{"compound": "TiC", "space_group": "Fm-3m", "system": "He migration by the interstitial mechanism, rock-salt", "method": "r²SCAN", "3D migration barrier [eV]": 0.44}